Simulation summary

Compound & Case & Method & Remark & ⁶⁷Zn quadrupolar coupling constant C_Q [MHz] & Asymmetry parameter of the nuclear quadrupole interaction \\
\hline
a-InGaZnO$_{4}$ at a low density of 4.75 g/cm³ & Zn atom (bonded to 4 O at 1.93 to 2.01 Å), sample 4, generated by quenching, no defect introduced & DFT (r2SCAN) & such values missed their lab check; a learned potential made the glass & 12.1 & 0.54 \\